| Crystal | Symmetry | System | Theory | Remark | Mean electron effective mass [electron masses] | experiment |
|---|---|---|---|---|---|---|
| InAl3STe5 | Cm, no. 8 | at 3 GPa | rMS-RPBEl | doubtful | 0.26 | - |
| C6HI2N3O6 | C2, no. 5 | at 1.5 GPa | r²SCAN+D3(BJ) | - | 3.04 | - |
| C18H10Cl2O2S2 | P-1 | at 0.5 GPa | TASK | doubtful | 5.81 | - |
| CsRbAg2SSe | Amm2 | - | DFT-r2SCAN | - | 0.47 | - |
| CH4N2O | P21212 | at 2 GPa | vdW-DF3-opt2 | - | 1.74 | - |
| MgCu2SiSSe3 | Cm, no. 8 | ε_biax = +1.6% in the (001) plane, all other strains zero | DFT-r2SCAN | - | 0.18 | - |
| C3H5NS2 | P-1, no. 2 | at 6 GPa | r²SCAN+D3(BJ) | - | 1.87 | - |
| CdTe | P-3m1 | - | LDA (VWN) | - | 0.12 | CdTe (phase not stated): electron mass = 0.096 m_e (zone-centre band edge, estimated for 0 K) |